Q: What does r2SCAN+rVV10 give for TaCs2I5Cl (#107)?
A: The cell volume per atom is 40.8 Å3/atom.

Task: estimate the r2SCAN+rVV10 result for TlAuPuSe3 (Cmcm).
Answer: avg. Bader vol. (Tl) 28.8 Å3, avg. Bader vol. (Au) 22.7 Å3, avg. Bader vol. (Pu) 19.6 Å3 and avg. Bader vol. (Se) 28.8 Å3

Q: What does r2SCAN give for Pd2CaSi3 (#12)?
A: The unscreened Drude plasma frequency ħω_p is 3.91 eV, the smallest eigenvalue of the unscreened plasma frequency tensor is 2.39 eV, the lowest plasmon energy is 16.75 eV, the localised surface plasmon Q factor (−ε1/ε2) for 633 nm light is 0.23, the solar absorptance of an opaque sample is 39 % and the visible light transmittance of a 10 nm film is 28 %.

Q: What does r2SCAN give for Al4Co4Y3 (#217)?
A: The electric field gradient (EFG) Vzz at yttrium nuclei is -12.9 ×10²¹ V/m², the EFG asymmetry parameter η at the Y site is 0.03, the electric field gradient (EFG) Vzz at cobalt nuclei is -1.35 ×10²¹ V/m², the EFG asymmetry parameter η at the Co site is 0.04, the magnitude of CQ(Co) is 13.8 MHz and the max. NQR freq. (Co) is 2.95 MHz.

Task: estimate the r2SCAN+U+rVV10 result for Cs2NaCrI6 (P-3m1).
Answer: energy above the ground-state hull 16 meV atom⁻¹, mass per unit volume 4.50 g/cm^3 and SOC-corrected formation energy -1.231 eV per atom

Task: estimate the r2SCAN result for AgY3O6 (#2).
Answer: B/G 2.19, longitudinal sound velocity 6.43 km/s, shear wave velocity 3.43 km/s, average speed of sound 3.83 km/s, θ_Debye 479 K and minimum lattice thermal conductivity κ_min 1.3 W/m·K

Q: What does HSE06 give for Sr4SbAsBr2 (#10)?
A: The computed bandgap is 1.62 eV.

Task: estimate the r2SCAN result for Bi2EuO4I (#123).
Answer: hole effective mass in the ab plane 0.66 m_0 and mh* (∥ c) 7.2 m_0

Task: estimate the r2SCAN result for Ni2TiMg3 (#227).
Answer: D(EF) 0.43 per eV per atom

Task: estimate the r2SCAN shifted to the HSE06 gap result for Sc2Hf2O7 (C2/m).
Answer: refractive index approximately perpendicular to (001) at a wavelength of 589 nm 1.90, refractive index along the b axis at 589 nm 1.91 and principal refractive index at 589 nm (5° from a) 1.95

Task: estimate the r2SCAN result for Mg3Mo2Al18 (Fd-3m).
Answer: imaginary part of the interband dielectric function at 3 eV 24 and imaginary part of the interband dielectric function at 5 eV 6.4

Task: estimate the r2SCAN+U+rVV10 result for HgCuCs2Br6 (#139).
Answer: energy above the ground-state hull 0.0 meV atom⁻¹, mass per unit volume 5.15 g/cm^3 and SOC-corrected formation energy -1.161 eV per atom